DFT results

GGA-PBEsol predicts that Ga6P2NSb3 (P3m1) has a reflectance at 589 nm of 38.76 %, a refractive index at 589 nm of 4.188, an extinction coefficient at 589 nm of 0.662, a refractive index at 193 nm of 1.047 and an extinction coefficient at 193 nm of 2.474.
GGA-PBEsol predicts that orthorhombic Hg$_{3}$MgSTe$_{3}$ (Pmm2) has a reflectance at 589 nm of 36.64 %, a refractive index at 589 nm of 3.465, an extinction coefficient at 589 nm of 1.392, a refractive index at 193 nm of 1.502 and an extinction coefficient at 193 nm of 2.147.
r²SCAN predicts that monoclinic PbAg$_{2}$BaSSe$_{3}$ (Cm) has a reflectance at 589 nm of 19.94 %, a refractive index at 589 nm of 2.286, an extinction coefficient at 589 nm of 0.789, a refractive index at 193 nm of 1.687 and an extinction coefficient at 193 nm of 1.709.
r²SCAN gives monoclinic Ga$_{5}$In$_{3}$P$_{7}$Sb (Pm) a reflectance at 589 nm of 33.96 %, a refractive index at 589 nm of 3.766, an extinction coefficient at 589 nm of 0.307, a refractive index at 193 nm of 1.340 and an extinction coefficient at 193 nm of 2.581.
r²SCAN predicts that monoclinic Al$_{4}$Ru$_{6}$SiGe (C2/m) has a reflectance at 589 nm of 24.75 %, a refractive index at 589 nm of 2.303, an extinction coefficient at 589 nm of 1.154, a refractive index at 193 nm of 2.579 and an extinction coefficient at 193 nm of 1.149.
r²SCAN gives trigonal Al$_{2}$In$_{4}$Sb$_{3}$As$_{3}$ (P3m1) a reflectance at 589 nm of 36.62 %, a refractive index at 589 nm of 4.001, an extinction coefficient at 589 nm of 0.491, a refractive index at 193 nm of 1.017 and an extinction coefficient at 193 nm of 2.317.
v2-sregTM gives trigonal PbHgS (P3m1) (using the HgGeS cell parameters) a reflectance at 589 nm of 39.63 %, a refractive index at 589 nm of 3.839, an extinction coefficient at 589 nm of 1.422, a refractive index at 193 nm of 1.536 and an extinction coefficient at 193 nm of 1.907.
r²SCAN predicts that Pd7PbP2 (I4/mmm) has a reflectance at 589 nm of 56.89 %, a refractive index at 589 nm of 2.516, an extinction coefficient at 589 nm of 3.314, a refractive index at 193 nm of 1.449 and an extinction coefficient at 193 nm of 1.521.
GGA-PBEsol gives orthorhombic PdCo$_{2}$Ta (Pmmn) a reflectance at 589 nm of 57.97 %, a refractive index at 589 nm of 3.584, an extinction coefficient at 589 nm of 3.619, a refractive index at 193 nm of 1.199 and an extinction coefficient at 193 nm of 2.178.
GGA-PBEsol gives Ca2IrAlO6 (C2/m) (remark: doubtful) a reflectance at 589 nm of 15.41 %, a refractive index at 589 nm of 1.932, an extinction coefficient at 589 nm of 0.734, a refractive index at 193 nm of 2.034 and an extinction coefficient at 193 nm of 0.644.
r²SCAN predicts that tetragonal Ga$_{2}$ZnCu$_{9}$ (P4/mmm) has a reflectance at 589 nm of 68.04 %, a refractive index at 589 nm of 1.264, an extinction coefficient at 589 nm of 3.270, a refractive index at 193 nm of 1.169 and an extinction coefficient at 193 nm of 1.835.
r²SCAN predicts that L12 titanium trialuminide (Pm$\bar{3}$m) (ε$_{biax}$ = +1.5% in the (001) plane) has a reflectance at 589 nm of 50.47 %, a refractive index at 589 nm of 3.403, an extinction coefficient at 589 nm of 2.845, a refractive index at 193 nm of 0.924 and an extinction coefficient at 193 nm of 3.256.
r²SCAN predicts that orthorhombic Al$_{2}$GaPdIr$_{2}$Zr$_{3}$ (Amm2) has a reflectance at 589 nm of 53.98 %, a refractive index at 589 nm of 3.923, an extinction coefficient at 589 nm of 3.141, a refractive index at 193 nm of 1.312 and an extinction coefficient at 193 nm of 2.332.
GGA-PBEsol predicts that CrB-type niobium monoboride (ε$_{biax}$ = +2% in the (010) plane) has a reflectance at 589 nm of 52.58 %, a refractive index at 589 nm of 3.215, an extinction coefficient at 589 nm of 3.059, a refractive index at 193 nm of 1.937 and an extinction coefficient at 193 nm of 2.498.
r²SCAN gives Hf2Ni4ZnGa (P-3m1) a reflectance at 589 nm of 47.31 %, a refractive index at 589 nm of 2.612, an extinction coefficient at 589 nm of 2.605, a refractive index at 193 nm of 1.418 and an extinction coefficient at 193 nm of 2.248.
GGA-PBEsol predicts that MoBO4 (I-4, no. 82) (on the lattice of CrBO4) has a reflectance at 589 nm of 13.99 %, a refractive index at 589 nm of 2.115, an extinction coefficient at 589 nm of 0.366, a refractive index at 193 nm of 2.157 and an extinction coefficient at 193 nm of 1.599.